Calculated properties

[r²SCAN+rVV10] CO adsorbed on the clean TaC(100) surface, 0.78 intact molecules per nm²: shortest bond from adsorbate C to surface Ta = 2.15 Å, largest change in C-O bond length on adsorption = 0.016 Å